HSE06 gives interstitial H near the interface of SiO2 on the polar faces of Al0.25Ga0.75N (2.4 Å into the amorphous SiO2 from interface 1, the metal face, (0001), of Al0.25Ga0.75N against SiO2, bonded to 1 O at charge +1, bonded to 1 Al + 1 Si at charge -1) (remark: one site in one model; one charge is only metastable; the H stays a proton, with its electrons on the stack's own atoms; this method missed its lab check) an E(+1/0) − EV, with EV of Al0.25Ga0.75N of 3.85 eV, an Ec − E(+1/0), Al0.25Ga0.75N of -0.13 eV, a +1/0 CTL referenced to the VBM of amorphous SiO2 of 4.85 eV and a CTL (+1/0) depth below the a-SiO2 CBM of 2.62 eV.
TASK predicts that V_Ga near the interface of Si3N4 on polar Al0.25Ga0.75N surfaces (0.7 Å into the Al0.25Ga0.75N from interface 1, the metal face, (0001), of Al0.25Ga0.75N against Si3N4, at a site bonded to 4 N) (remark: one site in one model; a metastable level in HSE06; includes a wider rearrangement of the stack; not converged with the cell's size; the same calculation in HSE06 missed its lab check) has an E(+3/+2) − EV, with EV of Al0.25Ga0.75N of 0.57 eV.
r2SCAN predicts that an O vacancy with 2 N in place of 2 O beside it near the interface of Al2O3 on Al0.25Ga0.75N(0001) (0.8 Å into the amorphous Al2O3 from interface 1, the Ga face, (0001), of Al0.25Ga0.75N against Al2O3) (remark: one site in one model; the glass itself may hold the carrier; the same calculation in HSE06 missed its lab check) has an E(+1/0) − EV, with EV of Al0.25Ga0.75N of 0.87 eV.